Calculated properties

Formula	Space group	Case	Theory	Remark	Surface energy per unit area [J m⁻²]
Sc₇Co₂Se₂ (010) surface	Imm2	d_slab = 20.7 Å	DFT-HSE06	doubtful: it includes the strain energy of another functional's geometry	1.84